an N vacancy near the interface of Si4O5N2 on Si(001), 3.0 Å into the amorphous Si4O5N2 from interface 2, at a site bonded to 3 Si by TASK (remark: one site in one model; the defect moves or rebonds away from this site; its rebonding leaves an atom further out short of a bond; the same calculation in HSE06 missed its lab check) → defect effective U parameter centered on charge state 0 0.31 eV
interstitial C near the interface of nitrided SiO2 on 4H-SiC(11-20), 0.1 Å into the amorphous SiO2 from interface 2, bonded to 1 H + 1 N + 1 Si at charge +2, bonded to 1 O + 2 Si at charge -2 by HISS (remark: one site in one model; includes a wider rearrangement of the stack; its rebonding leaves an atom further out short of a bond; the defect moves or rebonds away from this site; the same calculation in HSE06 missed its lab check) → defect effective U parameter centered on charge state 0 3.88 eV
H_i in the interfacial region of GeO₂ on Ge(110), 7.7 Å from interface 1 into the Ge, q = +1: bonded to 2 Ge, q = -1: bonded to 1 Ge by hybrid DFT (HSE06) (remark: one site in one model; its depth differs with its charge; this method missed its lab check) → defect effective U parameter centered on charge state 0 -0.64 eV